Simulation summary

Be2Sn2AsP3 (C2), interstitial Co | r2SCAN, against HSE06's band edges | donor ionization energy: 0.77 eV | acceptor charge transition level referenced to the VBM: 1.27 eV | deepest defect level measured from the nearest band edge: 0.70 eV
UIrGa5 (P4/mmm), elements: metals | PBEsol | ΔE for the lowest-energy site swap of two unlike atoms: 2.50 eV
Fe<sub>6</sub>Ga (R-3m), (01-15) facet | r2SCAN | WF: 3.84 eV
HfTa<sub>5</sub>C<sub>6</sub> (C2/m) | PBEsol | calculated density: 14.38 g/cc | energy above the convex hull of competing phases: -3 meV atom⁻¹ | D(E<sub>F</sub>): 0.31 per eV per atom
LaRh<sub>5</sub>Si<sub>2</sub> (Immm) | r2SCAN | elastic shear modulus: 67 GPa | modulus of elasticity: 178 GPa
Sc<sub>2</sub>CoGeSi (C2/m) | r2SCAN | V/N: 16.4 Å3/atom
Pb2P3O10 (Cm), (010) surface | r2SCAN | WF: 7.65 eV
ScTi4N6 (Cmcm), (130) surface | the study of adsorption in HSE06+D4 (starting from r2SCAN's structures) (remark: at this coverage) | ΔE_Cl* (HSE06+D4): -1.38 eV | hydrogen adsorption energy minus chlorine adsorption energy using HSE06 with the D4 dispersion correction: 0.74 eV